Computed values

Compound & Symmetry & System & Functional & Remark & Result \\
\hline
RbKMg2Bi2 & P4mm & neutral K-on-Rb antisite, 24-atom cell, from the pure elements & PBEsol & - & E$_{form}$ 0.0 eV \\
Sr$_2$TaN$_3$ & No. 15 & Se$_{N}$ center (site 1 of 4), 1 out of 12 & HSE06 & - & substitution energy E$_{sub}$ 1.5 eV \\
HfRh$_2$Al$_5$ & No. 139 & - & PBEsol & - & E$_{form}$ -0.7 eV/atom \\
RuCo$_3$CuAl$_3$ & No. 99 & Ga$_{Al}$ center (next to 8 Al, 4 Co, 1 Cu and 1 Ru), 1 out of 12 & PBEsol+DMFT & - & largest long-lived d-shell local moment in the paramagnetic state 1.241 Bohr magnetons; instantaneous d-shell moment (maximum over sites) 1.720 Bohr magnetons \\
In6AlGaSb8 & Amm2 & - & SevenNet-l3i5+D3(BJ) (machine-learned potential) & - & bulk elastic modulus 44 GPa \\
Ga2NAs & R3m & (11-20) surface, 5.4 Å film & PBEsol & - & CBM depth below vacuum 4.6 eV \\
WMoO4 & C2/m & In substituting for Mo, 1 in 6 & PET-OMAD-S (machine-learned potential) & - & substitution energy E$_{sub}$ 1.9 eV \\
Sb2SeTe2 & C2/m & sheet, 2 layers & rev-vdW-DF2 & - & VBM depth below vacuum 5.1 eV \\
beta-CdC$_2$O$_4$ & - & B$_{C}$ center, 1 out of 8 & MS0 & - & net μ$_{spin}$ per cell 1 Bohr magnetons; maximum site-projected spin moment 0.175 Bohr magnetons \\
FePt$_2$Ni & No. 123 & neutral Fe$_{Pt}$ center, simulation box of 32 atoms & r2SCAN & - & average displacement of first-nearest-neighbor atoms away from the defect site -0.034 angstrom; maximum host-atom displacement 0.048 angstrom \\
alpha-cristobalite GeO2 & P41212 & Sb substituting for Ge, 1 in 8 & r2SCAN & doubtful & substitution energy E$_{sub}$ 2.5 eV \\
MnBiSe$_2$I & No. 12 & Pb$_{Bi}$ center, 1 out of 6 & TPSSh & not the ground state & computed widest band gap in the vicinity of the Fermi level 1.368 eV; net μ$_{spin}$ per cell 29 Bohr magnetons; maximum site-projected spin moment 4.506 Bohr magnetons \\